Computed values

Formula  Symmetry  Method  Remark  Result
CuInSn  R-3m  PET-MAD-S 1.6 (machine-learned potential)  -  shear modulus (Hill average) 20.52 GPa; Young's modulus (Hill average) 55.51 GPa; elastic constant C11 89.09 GPa; elastic constant C12 47.27 GPa; elastic constant C13 52.03 GPa; elastic constant C33 84.13 GPa
tetragonal WOI4  I4/m, tetragonal  vdW-DF-cx  -  shear modulus (Hill average) 22.72 GPa; Young's modulus (Hill average) 57.10 GPa; Poisson's ratio (Hill average) 0.257
orthorhombic RuW2NbC4  Cmm2, orthorhombic  PET-OMat-S (machine-learned potential)  -  shear modulus (Hill average) 202.2 GPa; Young's modulus (Hill average) 504.2 GPa; Poisson's ratio (Hill average) 0.247; longitudinal speed of sound in a polycrystal 7.101 km/s; transverse speed of sound in a polycrystal 4.116 km/s; elastic Debye temperature 619.0 K
trigonal Zn2CdMg3Se6  P3m1, trigonal  PET-MAD-S 1.6+D3(BJ) (machine-learned potential)  -  shear modulus (Hill average) 18.83 GPa; Young's modulus (Hill average) 50.45 GPa; elastic constant C11 78.85 GPa; elastic constant C12 40.11 GPa; elastic constant C13 35.76 GPa; elastic constant C33 92.54 GPa
rhombohedral In5As2Sb3  R3m, rhombohedral  MACE-MPA-0 (machine-learned potential)  -  shear modulus (Hill average) 17.77 GPa; Young's modulus (Hill average) 46.97 GPa; elastic constant C11 74.81 GPa; elastic constant C12 33.02 GPa; elastic constant C13 26.36 GPa; elastic constant C33 74.49 GPa
cubic RuSe2  Pa-3, cubic  PBEsol  -  shear modulus (Hill average) 102.7 GPa; Young's modulus (Hill average) 254.2 GPa; elastic constant C11 346.9 GPa; elastic constant C12 68.31 GPa; elastic constant C44 83.63 GPa; Poisson's ratio (Hill average) 0.237
rhombohedral Hg5S4Te  R3m, rhombohedral  PBEsol  -  shear modulus (Hill average) 14.30 GPa; Young's modulus (Hill average) 39.45 GPa; elastic constant C11 75.41 GPa; elastic constant C12 47.70 GPa; elastic constant C13 39.24 GPa; elastic constant C33 87.40 GPa
rhombohedral Ge7S3Se4  R3m, rhombohedral  PBEsol  -  shear modulus (Hill average) 34.97 GPa; Young's modulus (Hill average) 85.16 GPa; elastic constant C11 121.2 GPa; elastic constant C12 27.32 GPa; elastic constant C13 31.18 GPa
tetragonal Pt2LaMg2  I4/mmm, tetragonal  PET-OMat-S (machine-learned potential)  -  shear modulus (Hill average) 20.78 GPa; Young's modulus (Hill average) 57.55 GPa; elastic constant C11 103.8 GPa; elastic constant C12 70.03 GPa; elastic constant C13 66.89 GPa; elastic constant C33 141.2 GPa
Y2Sc3N5  R3m  MACE-MPA-0 (machine-learned potential)  -  shear modulus (Hill average) 33.05 GPa; Young's modulus (Hill average) 91.09 GPa; elastic constant C11 170.2 GPa; elastic constant C12 99.61 GPa; elastic constant C13 92.42 GPa; elastic constant C33 214.2 GPa
cubic La2BaO4  Fd-3m, cubic  MACE-MPA-0+D3(BJ) (machine-learned potential)  -  shear modulus (Hill average) 27.76 GPa; Young's modulus (Hill average) 75.53 GPa; elastic constant C11 112.4 GPa; elastic constant C12 79.15 GPa; elastic constant C44 39.12 GPa; Poisson's ratio (Hill average) 0.360
tetragonal InPt2W  P4/mmm, tetragonal  PET-MAD-S 1.6 (machine-learned potential)  -  shear modulus (Hill average) 60.39 GPa; Young's modulus (Hill average) 163.0 GPa; elastic constant C11 277.5 GPa; elastic constant C12 149.2 GPa; elastic constant C13 122.7 GPa; elastic constant C33 279.3 GPa
rhombohedral Sn3Ge7  R3m, rhombohedral  PET-OMAD-S (machine-learned potential)  -  shear modulus (Hill average) 22.27 GPa; Young's modulus (Hill average) 58.43 GPa; elastic constant C11 83.00 GPa; elastic constant C12 32.43 GPa; elastic constant C13 34.33 GPa; elastic constant C33 99.56 GPa
tetragonal CuCo2SrO4  P4/mmm, tetragonal  r2SCAN  doubtful  shear modulus (Hill average) 43.54 GPa; Young's modulus (Hill average) 112.8 GPa; elastic constant C11 316.0 GPa; elastic constant C12 110.0 GPa; elastic constant C13 29.82 GPa; elastic constant C33 77.09 GPa
monoclinic BiScSe3  P21/m, monoclinic  PET-OMAD-S+D3(BJ) (machine-learned potential)  -  shear modulus (Hill average) 21.24 GPa; Young's modulus (Hill average) 54.93 GPa; Poisson's ratio (Hill average) 0.293; longitudinal speed of sound in a polycrystal 3.343 km/s; transverse speed of sound in a polycrystal 1.809 km/s; elastic Debye temperature 205.2 K
orthorhombic TaCu3Se2Te2  Cmm2, orthorhombic  r2SCAN  -  shear modulus (Hill average) 23.10 GPa; Young's modulus (Hill average) 56.95 GPa; Poisson's ratio (Hill average) 0.232; longitudinal speed of sound in a polycrystal 3.168 km/s; transverse speed of sound in a polycrystal 1.871 km/s
tetragonal Ru5NiPt2  I4/mmm, tetragonal  PET-OMat-S (machine-learned potential)  -  shear modulus (Hill average) 132.1 GPa; Young's modulus (Hill average) 340.2 GPa; elastic constant C11 404.2 GPa; elastic constant C12 199.4 GPa; elastic constant C13 206.1 GPa; elastic constant C33 377.4 GPa
hexagonal Al3NiTa2  P63/mmc, hexagonal  EAM (force field)  doubtful: it relaxed to a cell whose proportions differ from the given one's by over 8%  shear modulus (Hill average) 33.89 GPa; Young's modulus (Hill average) 93.16 GPa; elastic constant C11 166.8 GPa; elastic constant C12 96.52 GPa; elastic constant C13 98.65 GPa; elastic constant C33 193.5 GPa
rhombohedral SnSiO3  R-3, rhombohedral  LDA  doubtful: it relaxed to a cell whose proportions differ from the given one's by over 8%  shear modulus (Hill average) 45.02 GPa; Young's modulus (Hill average) 107.7 GPa; elastic constant C11 261.2 GPa; elastic constant C12 75.78 GPa; elastic constant C13 13.71 GPa; elastic constant C33 35.86 GPa
In2BiP  P-4m2  PBEsol  -  shear modulus (Hill average) 18.56 GPa; Young's modulus (Hill average) 49.17 GPa; highest zone-centre vibration of the computed cell 271.7 cm⁻¹; energy of mixing from InP and InBi in the F-43m structure 77.61 meV/atom; Poisson's ratio (Hill average) 0.325; longitudinal speed of sound in a polycrystal 3.380 km/s
monoclinic HgCu2SiSSe3  Cm, monoclinic  PBEsol  -  shear modulus (Hill average) 26.14 GPa; Young's modulus (Hill average) 69.99 GPa; Poisson's ratio (Hill average) 0.339; longitudinal speed of sound in a polycrystal 4.182 km/s; transverse speed of sound in a polycrystal 2.066 km/s; elastic Debye temperature 249.6 K
orthorhombic Hg2BeO3  Imm2, orthorhombic  MACE-MPA-0+D3(BJ) (machine-learned potential)  -  shear modulus (Hill average) 27.35 GPa; Young's modulus (Hill average) 76.14 GPa; Poisson's ratio (Hill average) 0.392; longitudinal speed of sound in a polycrystal 3.989 km/s; transverse speed of sound in a polycrystal 1.682 km/s; elastic Debye temperature 240.1 K
rhombohedral CuSiAsSe  R3m, rhombohedral  SevenNet-l3i5 (machine-learned potential)  -  shear modulus (Hill average) 20.90 GPa; Young's modulus (Hill average) 55.81 GPa; elastic constant C11 86.96 GPa; elastic constant C12 46.82 GPa; elastic constant C13 35.67 GPa; elastic constant C33 97.86 GPa
YNiB2  Amm2  PET-OMat-S (machine-learned potential)  -  shear modulus (Hill average) 58.08 GPa; Young's modulus (Hill average) 151.1 GPa; highest zone-centre vibration of the computed cell 987.4 cm⁻¹; Poisson's ratio (Hill average) 0.301; longitudinal speed of sound in a polycrystal 6.279 km/s; transverse speed of sound in a polycrystal 3.352 km/s
trigonal Ga3AlN2P2  P3m1, trigonal  MACE-MPA-0 (machine-learned potential)  -  shear modulus (Hill average) 40.15 GPa; Young's modulus (Hill average) 103.8 GPa; elastic constant C11 133.1 GPa; elastic constant C12 53.71 GPa; elastic constant C13 52.00 GPa; elastic constant C33 171.2 GPa
monoclinic GaIn3N2As2  Cm, monoclinic  PBEsol  -  shear modulus (Hill average) 36.75 GPa; Young's modulus (Hill average) 96.77 GPa; Poisson's ratio (Hill average) 0.317; Vickers hardness (empirical estimate) 5.549 GPa; longitudinal speed of sound in a polycrystal 4.681 km/s; transverse speed of sound in a polycrystal 2.425 km/s
orthorhombic CrNb5  Cmmm, orthorhombic  PET-OMat-S (machine-learned potential)  -  shear modulus (Hill average) 23.69 GPa; Young's modulus (Hill average) 68.08 GPa; highest zone-centre vibration of the computed cell 243.5 cm⁻¹; Poisson's ratio (Hill average) 0.437; longitudinal speed of sound in a polycrystal 5.042 km/s; transverse speed of sound in a polycrystal 1.691 km/s
tetragonal AuPdSr2N  P4/mmm, tetragonal  HSE06  -  shear modulus (Hill average) 35.04 GPa; Young's modulus (Hill average) 88.77 GPa; elastic constant C11 107.2 GPa; elastic constant C12 26.31 GPa; elastic constant C13 31.42 GPa; elastic constant C33 202.8 GPa
tetragonal Ca3AsIBr2  P4/mmm, tetragonal  SevenNet-0 (machine-learned potential)  -  shear modulus (Hill average) 17.99 GPa; Young's modulus (Hill average) 46.40 GPa; elastic constant C11 78.90 GPa; elastic constant C12 12.00 GPa; elastic constant C13 15.76 GPa; elastic constant C33 86.31 GPa
tetragonal Y2SbTe  P4/mmm, tetragonal  PET-OMAD-S (machine-learned potential)  -  shear modulus (Hill average) 31.00 GPa; Young's modulus (Hill average) 80.06 GPa; elastic constant C11 103.9 GPa; elastic constant C12 74.15 GPa; elastic constant C13 13.00 GPa; elastic constant C33 167.4 GPa
monoclinic OsCs2O2F4  C2/m, monoclinic  SevenNet-l3i5 (machine-learned potential)  -  shear modulus (Hill average) 7.60 GPa; Young's modulus (Hill average) 19.77 GPa; Poisson's ratio (Hill average) 0.300; longitudinal speed of sound in a polycrystal 2.266 km/s; transverse speed of sound in a polycrystal 1.211 km/s; elastic Debye temperature 148.2 K
rhombohedral Au3Na2KSbP  R3m, rhombohedral  SOGGA  -  shear modulus (Hill average) 15.71 GPa; Young's modulus (Hill average) 40.79 GPa; elastic constant C11 55.67 GPa; elastic constant C12 24.90 GPa; elastic constant C13 21.77 GPa; elastic constant C33 55.69 GPa